crystal & symmetry & method & result & observed \\
\hline
Ag1 Be2 F6 Na1 & C2/c, No. 15 & r²SCAN & electron DOS effective mass 0.68 m_e; electron effective density of states (Nc) at room temperature 1.4e+19 cm⁻³; energy separation to the next conduction band 1.94 eV; hole effective mass m_h* 43 m_e; hole DOS mass m_dh 30 m_e; effective density of states in the valence band at room temperature 4.1e+21 cm⁻³ & - \\
C16H18FN & C2, No. 5 & r²SCAN+rVV10 & electron DOS effective mass 9.4 m_e; electron effective density of states (Nc) at room temperature 7.3e+20 cm⁻³; energy separation to the next conduction band 0.01 eV; hole effective mass m_h* 3.0 m_e; hole DOS mass m_dh 4.8 m_e; effective density of states in the valence band at room temperature 2.6e+20 cm⁻³ & - \\
Na2Mg2FeH8 & Pbam & r²SCAN & electron DOS effective mass 2.4 m_e; electron effective density of states (Nc) at room temperature 9.3e+19 cm⁻³; energy separation to the next conduction band 0.00 eV; hole effective mass m_h* 13 m_e; hole DOS mass m_dh 11 m_e; effective density of states in the valence band at room temperature 9.5e+20 cm⁻³ & - \\
Na2CrTi2Se6 & P-1 & r²SCAN & electron DOS effective mass 3.0 m_e; electron effective density of states (Nc) at room temperature 1.3e+20 cm⁻³; splitting between the lowest CB and the next like-spin CB 0.01 eV; energy of the opposite-spin conduction band minimum above the CBM 0.05 eV; hole effective mass m_h* 1.4 m_e; hole DOS mass m_dh 3.0 m_e & - \\
K5 O5 Pa1 & C2/m, No. 12 & r²SCAN & electron DOS effective mass 0.85 m_e; electron effective density of states (Nc) at room temperature 2e+19 cm⁻³; energy separation to the next conduction band 1.19 eV; hole effective mass m_h* 5.1 m_e; hole DOS mass m_dh 6.5 m_e; effective density of states in the valence band at room temperature 4.2e+20 cm⁻³ & - \\
chalcopyrite zinc germanium phosphide & - & r²SCAN & electron DOS effective mass 1.1 m_e; electron effective density of states (Nc) at room temperature 3e+19 cm⁻³; energy separation to the next conduction band 0.00 eV; hole effective mass m_h* 0.39 m_e; hole DOS mass m_dh 0.53 m_e; effective density of states in the valence band at room temperature 9.6e+18 cm⁻³ & hole mass = 0.5 m_e (chalcopyrite) \\
Hg1 O6 Rb2 Se2 & R-3m, No. 166 & r²SCAN & electron DOS effective mass 0.60 m_e; electron effective density of states (Nc) at room temperature 1.2e+19 cm⁻³; energy separation to the next conduction band 2.32 eV; hole effective mass m_h* 8.7 m_e; hole DOS mass m_dh 16 m_e; effective density of states in the valence band at room temperature 1.6e+21 cm⁻³ & - \\
Cl5 K2 U1 & Pnma, No. 62 & r²SCAN+U & electron DOS effective mass 9.4 m_e; electron effective density of states (Nc) at room temperature 7.2e+20 cm⁻³; splitting between the lowest CB and the next like-spin CB 0.00 eV; energy of the opposite-spin conduction band minimum above the CBM 0.67 eV; hole DOS mass m_dh 21 m_e; effective density of states in the valence band at room temperature 2.4e+21 cm⁻³ & - \\
Li2 Ni1 P2 S6 & P312, No. 149 & r²SCAN & electron DOS effective mass 20 m_e; electron effective density of states (Nc) at room temperature 2.2e+21 cm⁻³; splitting between the lowest CB and the next like-spin CB 0.14 eV; hole effective mass m_h* 1.3 m_e; hole DOS mass m_dh 2.8 m_e; effective density of states in the valence band at room temperature 1.2e+20 cm⁻³ & - \\
C26H36Cd2N2Se6 & P-1, No. 2 & r²SCAN+rVV10 & electron DOS effective mass 4.6 m_e; electron effective density of states (Nc) at room temperature 2.5e+20 cm⁻³; energy separation to the next conduction band 0.05 eV; hole effective mass m_h* 4.4 m_e; hole DOS mass m_dh 6.8 m_e; effective density of states in the valence band at room temperature 4.5e+20 cm⁻³ & - \\
Al1 F6 Fe1 Li1 & P4_2nm, No. 102 & r²SCAN+U & electron DOS effective mass 40 m_e; electron effective density of states (Nc) at room temperature 6.4e+21 cm⁻³; splitting between the lowest CB and the next like-spin CB 0.00 eV; energy of the opposite-spin conduction band minimum above the CBM 0.56 eV; hole DOS mass m_dh 32 m_e; effective density of states in the valence band at room temperature 4.5e+21 cm⁻³ & - \\
Tl3La2UTe6 & C2/m & r²SCAN+rVV10 & electron DOS effective mass 2.3 m_e; electron effective density of states (Nc) at room temperature 8.5e+19 cm⁻³; splitting between the lowest CB and the next like-spin CB 0.03 eV; hole effective mass m_h* 18 m_e; hole DOS mass m_dh 11 m_e; effective density of states in the valence band at room temperature 8.7e+20 cm⁻³ & - \\